HSE06 ΔSCF on r²SCAN+rVV10 geometries run on monoclinic HfO2(-111) hydroxylated to 2.3 bridged and 2.3 terminal OH groups/nm², surface Hf atom (bonded to 6 O, and to N of the adsorbate; 1.7 Å below the adsorbate-free surface's top heavy atom) beside the adsorbed product of the step O-H* + O-Hf(NEtMe)3* → (O)2Hf(NEtMe)2* + HNEtMe (earlier: Hf(NEtMe)4 binds at O-H and loses NEtMe as HNEtMe), surface coverage 0.76 nm⁻² (remark: its lab check passed, but had no case like this; the product may have lower forms; less sure for a transition metal in a compound) finished: Hf 4f7/2 binding energy shift relative to the substrate peak = 0.05 eV
optB88-vdW//rev-vdW-DF2 run on surface reaction HCOOH_ads → HCOO_ads + H_ads on Mo(110) with 5.3 × 10¹⁴ cm⁻² of preadsorbed Cl, surface cell area 1.12 nm² (remark: the same calculation in rev-vdW-DF2 missed its lab check on clean surfaces' barriers; the barrier may be too high, as the path starts above the reactants' lowest state; the layer rearranges into a higher form than its reference, and a lower one may exist; any barrier to entering the layer is left out) finished: TS energy vs. gas-phase reactant = -0.50 eV
ωB97X-D3(BJ) run on gaseous MoO2(C2H5)F finished: dipole moment = 3.00 D
r²SCAN-D4//ωB97X-D3(BJ) run on gas-phase dissociative ionization e⁻ + GaMe(OMe)2 → GaMe(OMe) + OCH3⁺ (rearranged) + 2 e⁻ (remark: not checked against measurements) finished: thermochemical threshold at 0 K = 11.04 eV
HSE06 on r²SCAN geometries run on amorphous mixed oxide of indium, gallium and zinc in the atomic proportions 1:3:6, O atom (neighbours Ga at 1.85 Å (which has 3 O), Ga at 1.85 Å (4 O), Zn at 2.05 Å (4 O); 2.96 Å from the defect) at an O vacancy (charge +1; the missing O was bonded to 2 Ga and 2 Zn; nearest metals Ga at 1.8 Å, Zn at 1.9 Å, Ga at 2.4 Å, Zn at 2.4 Å and Ga at 3.5 Å) (remark: not checked against measurements; a learned potential made the glass; this form is never the stable one in HSE06) finished: ¹⁷O isotropic hyperfine coupling constant = -54.1 MHz, smallest-magnitude principal value of the ¹⁷O hyperfine tensor = -41.8 MHz, intermediate-magnitude principal value of the ¹⁷O hyperfine tensor = -42.6 MHz, oxygen-17 principal hyperfine parameter A of largest magnitude = -77.8 MHz
PBEsol run on NiAl (Pm-3m), step along [011] on the Al-ended (100) surface, unreconstructed, one layer high, from the vicinal (6 -1 1) surface with terraces 12.2 Å wide, second lowest-energy edge termination in PBEsol at midway chemical potentials, whose least coordinated atom is Al with 6 neighbours, stoichiometric, for the Al atom with 13 neighbours within 2.98 Å finished: z − z_bulk (z along the outward normal of the vicinal surface) = -0.06 Å, average bond length change relative to bulk = -0.9 %
PBE0-D3(BJ)/SMD//B3LYP-D4 with 12 explicit outer waters run on solution-phase ionization [SbCl3(OH)]⁻ + H2O ⇄ [SbCl3(OH)2]²⁻ + H⁺ (solvent: water) (remark: the same calculation in ωB97M-V/SMD missed its lab check; the method's mean absolute error on like measurements is 2.2 log units; a species often fell apart among outer waters) finished: pK_a at 25 °C = 2.8
PBEsol on r²SCAN geometries run on Ir (Fm-3m), As on Ir's site at the coherent twin boundary on (111) (remark: not checked against measurements) finished: ΔE_seg (site adjacent to the fault plane, nearest position, negative = segregation favored) = -0.167 eV
PBE0-D3(BJ)//ωB97X-D3(BJ) run on gaseous BF2(NH3), name: amminedifluoroboron (remark: not checked against measurements; a structure keeps a stray imaginary mode) finished: adiabatic IP = 5.45 eV
transition-state theory on optB88-vdW//r²SCAN+rVV10 run on amorphous SiO2 film surface with an areal OH density of 4.1/nm², reaction [C2H3O2]* + WCl5 → Cl* + [C2H3O2]WCl4 at a full inhibitor layer of acetic acid (bound by AcOH + OH* → C2H3O2* + H2O; 3.4 per nm²), 1.45 nm² slab cell, gas phase at 10 Pa (remark: not checked against measurements; one patch of a glass that a learned potential made; the slab has a lower form; with estimated vibrations) finished: E_a for desorption of the gaseous product (Arrhenius, 400 °C) = 1.04 eV, base-10 logarithm of the product desorption rate constant in s⁻¹ at 400 °C = 10.3
TASK run on magnesium on the indium site near the interface of a-HfO2 on a-In3GaZn2O8, in the amorphous In3GaZn2O8, 3.2 Å away from interface 1 (remark: one site in one model; a metastable level in HSE06; the glass itself may hold the carrier; the same calculation in HSE06 missed its lab check) finished: (+1/0) charge transition level above the VBM of amorphous In3GaZn2O8 = 0.21 eV
optB88-vdW//rev-vdW-DF2 run on γ′-Ni3Al finished: heat of formation at 298 K from harmonic phonons = -0.437 eV atom⁻¹